Computed values

* Ta2VO6 (P42/mnm): HSEsol largest local moment 2.13 Bohr magnetons, μ_0M_s 0.00 T, ferromagnetic stabilization energy relative to the lowest competing magnetic order -10 meV per magnetic atom
* NdGd3Ge4O14 (R-3m): DFT-r2SCAN (remark: 4f moments left out; the magnetic order is undecided) largest local moment 6.80 Bohr magnetons, μ_0M_s 0.32 T, ferromagnetic stabilization energy relative to the lowest competing magnetic order -3 meV per magnetic atom
* Ba3P (P-31m): r2SCAN+rVV10 largest local moment 0.02 Bohr magnetons, μ_0M_s 0.00 T, modulus of the electron spin polarization P(EF) 0.00 %
* CuO (copper(II) oxide) (P2/m): r2SCAN+U largest local moment 0.65 Bohr magnetons, μ_0M_s 0.00 T, ferromagnetic stabilization energy relative to the lowest competing magnetic order -52 meV per magnetic atom; vs observed: CuO (C2/c): ordered moment 0.65 μB (for Cu)
* GeV2O6 (P-1): r2SCAN+U (remark: the magnetic order is undecided) largest local moment 0.81 Bohr magnetons, μ_0M_s 0.25 T, ferromagnetic stabilization energy relative to the lowest competing magnetic order 0.0 meV per magnetic atom
* CrRhF6 (P312): r2SCAN+U largest local moment 2.41 Bohr magnetons, μ_0M_s 0.00 T, ferromagnetic stabilization energy relative to the lowest competing magnetic order -5 meV per magnetic atom
* Mn3As (Cmcm): DFT-r2SCAN largest local moment 4.00 Bohr magnetons, μ_0M_s 0.00 T, modulus of the electron spin polarization P(EF) 0.00 %
* Zr2CuZn (Fm-3m): DFT-r2SCAN (remark: the magnetic order is undecided) largest local moment 0.26 Bohr magnetons, μ_0M_s 0.00 T, modulus of the electron spin polarization P(EF) 0.00 %, ferromagnetic stabilization energy relative to the lowest competing magnetic order -1 meV per magnetic atom
* Mn3FeCo4 (P4/mmm): DFT-r2SCAN largest local moment 3.13 Bohr magnetons, μ_0M_s 2.17 T, modulus of the electron spin polarization P(EF) 79 %, ferromagnetic stabilization energy relative to the lowest competing magnetic order 86 meV per magnetic atom
* Fe3Co2NiSi2 (P-4m2): DFT-r2SCAN largest local moment 2.98 Bohr magnetons, μ_0M_s 1.50 T, modulus of the electron spin polarization P(EF) 32 %, ferromagnetic stabilization energy relative to the lowest competing magnetic order 49 meV per magnetic atom
* LiCaFeAs2 (Cccm): DFT-r2SCAN largest local moment 2.96 Bohr magnetons, μ_0M_s 0.00 T, modulus of the electron spin polarization P(EF) 0.00 %, ferromagnetic stabilization energy relative to the lowest competing magnetic order -121 meV per magnetic atom
* VO(SO4) (vanadium(IV) oxide sulfate) (C2): r2SCAN+U (remark: the magnetic order is undecided) largest local moment 0.73 Bohr magnetons, μ_0M_s 0.15 T, ferromagnetic stabilization energy relative to the lowest competing magnetic order 0.0 meV per magnetic atom
* PtCrNbO6 (P312): DFT-r2SCAN largest local moment 2.36 Bohr magnetons, μ_0M_s 0.00 T, ferromagnetic stabilization energy relative to the lowest competing magnetic order -1 meV per magnetic atom
* CaCuO2 (Cmcm): r2SCAN+U largest local moment 0.59 Bohr magnetons, μ_0M_s 0.00 T, ferromagnetic stabilization energy relative to the lowest competing magnetic order -152 meV per magnetic atom; vs observed: CaCuO2 (P4/mmm): ordered moment 0.51 μB (for Cu)
* Hg2Ta3Se6 (Pc): r2SCAN+rVV10 (remark: the magnetic order is undecided) largest local moment 0.34 Bohr magnetons, μ_0M_s 0.09 T, modulus of the electron spin polarization P(EF) 42 %, ferromagnetic stabilization energy relative to the lowest competing magnetic order 2 meV per magnetic atom
* K2Cu3(SeO3)4 (C2/m): r2SCAN+U largest local moment 0.71 Bohr magnetons, μ_0M_s 0.00 T, ferromagnetic stabilization energy relative to the lowest competing magnetic order -12 meV per magnetic atom
* V2SiAs (P-6m2): DFT-r2SCAN largest local moment 1.18 Bohr magnetons, μ_0M_s 0.00 T, modulus of the electron spin polarization P(EF) 0.00 %, ferromagnetic stabilization energy relative to the lowest competing magnetic order -5 meV per magnetic atom
* Li2CuO3 (C2/m): r2SCAN+U (remark: the magnetic order is undecided) largest local moment 0.58 Bohr magnetons, μ_0M_s 0.23 T, modulus of the electron spin polarization P(EF) 100 %, ferromagnetic stabilization energy relative to the lowest competing magnetic order 3 meV per magnetic atom
* Cu3Pd2PtO6 (Pmna): DFT-r2SCAN largest local moment 0.58 Bohr magnetons, μ_0M_s 0.00 T, ferromagnetic stabilization energy relative to the lowest competing magnetic order -44 meV per magnetic atom
* Ti2Co (Fd-3m): DFT-r2SCAN largest local moment 0.83 Bohr magnetons, μ_0M_s 0.00 T, modulus of the electron spin polarization P(EF) 0.00 %, ferromagnetic stabilization energy relative to the lowest competing magnetic order -14 meV per magnetic atom
* Fe4Ge (R-3m): DFT-r2SCAN largest local moment 2.70 Bohr magnetons, μ_0M_s 1.97 T, modulus of the electron spin polarization P(EF) 10 %, ferromagnetic stabilization energy relative to the lowest competing magnetic order 117 meV per magnetic atom
* NiPd3O4 (Fmmm): r2SCAN+U largest local moment 1.60 Bohr magnetons, μ_0M_s 0.00 T, modulus of the electron spin polarization P(EF) 0.00 %, ferromagnetic stabilization energy relative to the lowest competing magnetic order -16.1 meV per magnetic atom
* CsTlAg2Mn6Te8 (Pmc21): r2SCAN+rVV10 largest local moment 4.29 Bohr magnetons, μ_0M_s 0.00 T, ferromagnetic stabilization energy relative to the lowest competing magnetic order -243 meV per magnetic atom
* Ta2CrCo20B6 (Fm-3m): DFT-r2SCAN (remark: the magnetic order is undecided) largest local moment 2.92 Bohr magnetons, μ_0M_s 0.73 T, modulus of the electron spin polarization P(EF) 38 %, ferromagnetic stabilization energy relative to the lowest competing magnetic order -1 meV per magnetic atom